{"compound": "In-Ga-Zn oxide (amorphous, 4:2:3 metal atomic ratio)", "system": "In atom (bonded to 6 O; 2.75 Å from the defect) at an O vacancy holding two H (charge +2; as one H on metal and a hydroxyl; the missing O was bonded to 3 In; nearest metals In at 2.0 Å, In at 2.2 Å, In at 2.2 Å, Ga at 3.0 Å and Zn at 3.1 Å)", "method": "r²SCAN", "remark": "such values missed their lab check, which had only other elements; a learned potential made the glass; the sign means little, as η is near 1", "¹¹⁵In nuclear quadrupole coupling constant (C_Q) [MHz]": 201, "EFG asymmetry parameter η": 0.93}